Simulation summary

According to r2SCAN+rVV10, hexagonal Na<sub>2</sub>LiP [P6<sub>3</sub>/mmc] has a magnetic moment per atom of 0.0 μB per atom.
At the r2SCAN+U level, orthorhombic bismuth ferrite shows a magnetic moment per atom of 0.0 μB per atom. In experiments on BiFeO3 (perovskite), the saturation moment per atom is 0.01 μB (in a saturating field, 5 K, weak ferromagnetism of canted antiferromagnet, epitaxial film, SQUID magnetometry).
At the r2SCAN+U level, CeNi(BO3)2 [R-3] shows a magnetic moment per atom of 0.0 μB per atom.
According to r2SCAN, orthorhombic Ca<sub>3</sub>C<sub>3</sub>Br<sub>2</sub> [Cmcm] has a magnetic moment per atom of 0.0 μB per atom.
According to r2SCAN+rVV10, tetragonal zinc diarsenide (ZnAs<sub>2</sub>) [I4<sub>1</sub>/amd] has a magnetic moment per atom of 0.0 μB per atom.
According to r2SCAN, orthorhombic NaAgAs [Imm2] has a magnetic moment per atom of 0.0 μB per atom.
At the r2SCAN+U level, monoclinic Cu<sub>2</sub>CoSiO<sub>5</sub> [C2/m] shows a magnetic moment per atom of 0.0 μB per atom.
At the r2SCAN+U level, cubic TiV<sub>2</sub>O<sub>4</sub> [Fd-3m] shows a magnetic moment per atom of 0.0 μB per atom.
At the r2SCAN level, trigonal Ti<sub>2</sub>Ni<sub>3</sub>Zn [P-3m1] (remark: the magnetic order is undecided) shows a magnetic moment per atom of 0.0 μB per atom.
According to r2SCAN+rVV10, HoS [Fm-3m] (remark: 4f moments left out) has a magnetic moment per atom of 0.0 μB per atom.
At the r2SCAN level, tetragonal Cu<sub>3</sub>BS<sub>4</sub> [I-42m] shows a magnetic moment per atom of 0.0 μB per atom.
According to r2SCAN, fresnoite-type Ba<sub>2</sub>VSi<sub>2</sub>O<sub>8</sub> (remark: the magnetic order is undecided) has a magnetic moment per atom of 0.0 μB per atom.
At the rev-vdW-DF2 level, monoclinic bismuth diselenide (BiSe<sub>2</sub>) [C2/m] shows a magnetic moment per atom of 0.0 μB per atom.
According to r2SCAN+rVV10, corundum-type indium oxide [R-3c] has a magnetic moment per atom of 0.0 μB per atom.
At the r2SCAN level, monoclinic Hf<sub>2</sub>Co<sub>3</sub>Ni<sub>4</sub> [C2/m] shows a magnetic moment per atom of 0.0 μB per atom.
At the r2SCAN level, sillenite-type Bi<sub>12</sub>GeO<sub>20</sub> shows a magnetic moment per atom of 0.0 μB per atom.